Simulation summary

- CdHfN2 [R-3m, rhombohedral]: r²SCAN lattice constant a 3.286 Å, lattice constant c 16.27 Å, density 10.45 g/cm³, mean distance to the nearest neighbour 2.276 Å
- ordered TaGe0.25Sn0.75 [P-43m, cubic]: r²SCAN (remark: without LO-TO splitting) highest zone-center phonon 242 cm-1
- Cs4BiAsSb4 [Fmm2], on the lattice of Fr4BiAsSb4: PBEsol calculated band gap 0.29 eV
- GdInAl3 [I4mm]: HSE06 (remark: not the ground state) lowest optical phonon at the zone centre (negative if imaginary) 48.57 cm⁻¹
- V2GeN [P6_3/mmc, hexagonal]: PET-OMat-S (machine-learned potential) (remark: without LO-TO splitting) highest zone-center phonon 575 cm-1
- ordered LaAl0.25Ga0.75 [Cm, monoclinic], -2% biaxial strain in the (001) plane: r²SCAN longest distance from Ga to its first shell of neighbours 2.600 Å, strain normal to the (001) plane 1.689 %
- VN2F4 [P-1, triclinic]: r²SCAN+D3(BJ) magnetic moment 0.14 μB/atom
- ordered InSb0.6As0.4 [C2, monoclinic]: r²SCAN mean distance from the Sb site to its 4 nearest neighbours 2.829 Å
- InGa3Sb3As [Pm, monoclinic]: r²SCAN (remark: doubtful: the gap is so narrow that the bands may be inverted) hole mass (harmonic mean over directions) 0.062 m_e
- TiAu5 [P-62m], on the lattice of ScAu5: PBEsol+DMFT largest lasting moment of a d shell in the paramagnet 0.394 μB, largest instantaneous moment of a d shell 1.694 μB, mass enhancement of the quasiparticles 1.227
- Ca3Nb2O8 [C2/m]: PET-OMat-S+D3(BJ) (machine-learned potential) lowest optical phonon at the zone centre (negative if imaginary) 39.31 cm⁻¹
- In2BP2Sb [P3m1, trigonal]: HSE06 lowest optical phonon at the zone centre (negative if imaginary) 30.58 cm⁻¹